Within optB88-vdW//r²SCAN+rVV10, the reaction HfCp(NMe2)3 → C11H22HfN3* + H* (by C-H scission; HfCp(NMe2)3 = (cyclopentadienyl)tris(dimethylamido)hafnium) at a full inhibitor layer of hexafluoroacetylacetone (enol) (bound by Hhfac → C5HO2F6* + ½ H2; 2.5 per nm²) on clean ruthenium (0001) surface (simulation cell cross-section 1.57 nm²) (remark: not checked against measurements; a product has no bond to the surface, and might desorb; the inhibitors move aside, over an unknown barrier) is found to have a ΔE<sub>rxn</sub> (separated reactants → adsorbed products) of -1.46 eV.
Within optB88-vdW//rev-vdW-DF2, CH<sub>3</sub>CH(CH<sub>3</sub>)O* → CH<sub>3</sub>C(CH<sub>3</sub>)O* + H* on Mo(110) (remark: not checked against measurements) is found to have an energy change of the surface reaction, each species adsorbed on its own of 0.09 eV.